First-principles data

trigonal HgGeTe (#156), Ga incorporated on the Hg sublattice (GaHg), 11.1% Ga-doped by r2SCAN+rVV10 -> lattice constant a 4.143 Å, lattice constant c 5.382 Å, change in volume per atom -1.308 %
tetragonal MgVO2 (#141) by DFT-r2SCAN -> lattice constant a 6.029 Å, lattice constant c 8.452 Å
LaScHfPt2 (I-4m2), Zr substituting for Hf, 20% Zr by DFT-r2SCAN -> lattice constant a 4.574 Å, lattice constant c 10.96 Å, mean distance from the doped site to its 4 nearest neighbours 2.704 Å, change in volume per atom 0.219 %
tetragonal Mn2FeSi (#139) by DFT-r2SCAN (remark: doubtful: the cell may not be fully relaxed) -> lattice constant a 4.099 Å, lattice constant c 11.55 Å
orthorhombic HfVSi (#69) by DFT-r2SCAN -> lattice constant a 5.178 Å, lattice constant b 5.179 Å, lattice constant c 14.18 Å, density 8.993 g/cm³, mean distance to the nearest neighbour 2.607 Å, mean distance from Si to its 9 nearest neighbours 2.644 Å
CdI2-type calcium iodide (#164) by HSE06+D3 -> lattice constant a 4.518 Å, lattice constant c 7.162 Å, density 3.855 g/cm³, mean distance to the nearest neighbour 3.144 Å, mean spacing of the layers 7.162 Å; vs measured: a = 4.49, c = 6.97 Å (CdI2 type (C6)), density = 3.96 g/cm³ (hexagonal)
orthorhombic copper(II) tantalate (#44), Au incorporated on the Cu sublattice (AuCu), sublattice concentration 1/4 by DFT-r2SCAN -> lattice constant a 5.662 Å, lattice constant b 7.461 Å, lattice constant c 5.284 Å, mean distance from the doped site to its 5 nearest neighbours 2.158 Å, change in volume per atom 2.798 %
trigonal ordered CdS0.375Se0.625 (#156), Br incorporated on the Se sublattice (BrSe) (site 2 of 5), sublattice concentration 1/15 by DFT-r2SCAN -> lattice constant a 4.287 Å, lattice constant c 28.02 Å, mean distance from the doped site to its 4 nearest neighbours 2.901 Å, change in volume per atom 1.272 %
monoclinic PtInF6 (#12), Zn incorporated on the In sublattice (ZnIn), sublattice concentration 1/4 by rVV10 -> lattice constant a 5.347 Å, lattice constant b 8.239 Å, lattice constant c 5.274 Å, mean distance from the doped site to its 6 nearest neighbours 2.078 Å, change in volume per atom -2.894 %
rhombohedral MgZn6Se5Te2 (#160) by DFT-r2SCAN -> lattice constant a 4.120 Å, lattice constant c 71.14 Å
monoclinic Al2Ti2GeO9 (#12), S incorporated on the O sublattice (SO) (site 3 of 7), sublattice concentration 1/18 by DFT-r2SCAN -> lattice constant a 15.00 Å, lattice constant b 5.640 Å, lattice constant c 7.697 Å, mean distance from the doped site to its 2 nearest neighbours 2.244 Å, change in volume per atom 7.754 %
rhombohedral Ba2LaRuO6 (#148), Rb incorporated on the Ba sublattice (RbBa), sublattice concentration 1/6 by DFT-r2SCAN (remark: not the ground state) -> lattice constant a 6.073 Å, lattice constant c 14.73 Å, mean distance from the doped site to its 9 nearest neighbours 3.047 Å, change in volume per atom -0.075 %
double perovskite Ca3ReO6, Ta incorporated on the Re sublattice (TaRe), sublattice concentration 1/4 by DFT-r2SCAN -> lattice constant a 5.534 Å, lattice constant b 5.815 Å, lattice constant c 9.727 Å, mean distance from the doped site to its 6 nearest neighbours 1.995 Å, change in volume per atom 0.514 %
tetragonal CaAu6Si2 (#123), Cu incorporated on the Au sublattice (CuAu) (14-fold site), sublattice concentration 1/24 by DFT-r2SCAN -> lattice constant a 4.432 Å, lattice constant c 8.342 Å, mean distance from the doped site to its 14 nearest neighbours 2.952 Å, change in volume per atom -0.628 %
tetragonal TaW6 (#139) by DFT-r2SCAN -> lattice constant a 3.182 Å, lattice constant c 22.34 Å, density 18.85 g/cm³, mean distance to the nearest neighbour 2.742 Å, shortest distance between two atoms 2.733 Å
Fe3Al (Fm-3m), Au substituting for Al, 1 in 8 by DFT-r2SCAN -> lattice constant a 5.816 Å, mean distance from the doped site to its 8 nearest neighbours 2.567 Å, change in volume per atom 1.573 %
tetragonal Ti3As (#82), Nb incorporated on the Ti sublattice (NbTi) (next to 2 As and 10 Ti), sublattice concentration 1/24 by DFT-r2SCAN -> lattice constant a 10.16 Å, lattice constant c 5.077 Å, mean distance from the doped site to its 12 nearest neighbours 2.947 Å, change in volume per atom 0.175 %
Ta2Co6B (Fm-3m), C substituting for B, 1 in 4 by DFT-r2SCAN -> lattice constant a 7.346 Å, mean distance from the doped site to its 6 nearest neighbours 1.860 Å, change in volume per atom -0.191 %
tetragonal YAlGe (#139) by DFT-r2SCAN -> lattice constant a 4.117 Å, lattice constant c 14.37 Å
orthorhombic Hf5Ga6 (#65) by DFT-r2SCAN -> lattice constant a 3.831 Å, lattice constant b 27.41 Å, lattice constant c 3.809 Å
Nb4MoCN4 (P3m1), Hf substituting for Nb (site 2 of 4), 1 in 16 by DFT-r2SCAN -> lattice constant a 2.951 Å, lattice constant c 14.35 Å, mean distance from the doped site to its 6 nearest neighbours 2.251 Å, change in volume per atom 0.399 %
monoclinic Ba2SrCaS4 (#10), As incorporated on the S sublattice (AsS) (next to 3 Ba, 1 Ca and 2 Sr), sublattice concentration 1/16 by DFT-r2SCAN -> lattice constant a 7.557 Å, lattice constant b 4.376 Å, lattice constant c 7.554 Å, mean distance from the doped site to its 6 nearest neighbours 3.165 Å, change in volume per atom 1.065 %
Nb2AlC MAX phase (#194), Ge incorporated on the Nb sublattice (GeNb), sublattice concentration 1/16 by DFT-r2SCAN -> lattice constant a 3.096 Å, lattice constant c 14.10 Å, mean distance from the doped site to its 3 nearest neighbours 2.576 Å, change in volume per atom 0.471 %
rhombohedral Nb2Mn3Pt (#166), Zn incorporated on the Pt sublattice (ZnPt), sublattice concentration 1/4 by DFT-r2SCAN -> lattice constant a 4.741 Å, lattice constant c 12.66 Å, mean distance from the doped site to its 12 nearest neighbours 2.638 Å, change in volume per atom -0.899 %